| formula | space group | functional | remark | total-energy difference E − E(ordered I4/mmm) [meV atom⁻¹] |
|---|---|---|---|---|
| Hf₂ZrC₃ | Cmcm, orthorhombic | SevenNet-l3i5 (machine-learned potential) | - | 1.186 |
| ordered Sc₀.₇₅Al₀.₂₅N | Pmmm, orthorhombic | r²SCAN | doubtful: it includes the strain energy of another functional's geometry | -18.20 |
| ZrTi₂N₃ | Cmcm, orthorhombic | PBE | doubtful: it includes the strain energy of another functional's geometry | 3.617 |
| AgZr₂ | Cmmm, orthorhombic | LDA | doubtful: it includes the strain energy of another functional's geometry | 134.7 |
| Ta3NbC4 | Cmmm | r²SCAN | doubtful: it includes the strain energy of another functional's geometry | -0.863 |
| SnCd2F6 | Cmmm | r2SCAN0 | doubtful: it includes the strain energy of another functional's geometry | -0.404 |
| Co2NiSi6 | Cmcm | r²SCAN | doubtful: it includes the strain energy of another functional's geometry | -3.491 |
| Zr2NbN3 | Cmcm | PET-OMat-S (machine-learned potential) | - | 6.612 |
| Hf₃CN₂ | Cmcm, orthorhombic | r2SCAN+rVV10 | doubtful: it includes the strain energy of another functional's geometry | -5.398 |
| PtNi2 | Cmcm | PBE | doubtful: it includes the strain energy of another functional's geometry | -31.73 |